1. Cu(111) (bare) versus the hydroxylated monoclinic ZrO₂(-111) surface (4.5 bridging OH groups per nm²), initial uptake of tetrakis(dimethylamido)zirconium after the inhibitor (dimethylamino)trimethylsilane (100 Pa; a layer with a one-molecule gap in each cell wherever it stays), precursor at 10 Pa: transition-state theory on optB88-vdW//r2SCAN+rVV10 (no better than guessing on published processes) (remark: r2SCAN+rVV10 missed its lab check on sticking probabilities; first steps on ideal surfaces, not a film's selectivity; this approach missed its lab check on selectivity) log10 uptake rate on Cu(111) minus log10 uptake rate on ZrO₂ at 150 °C 2.9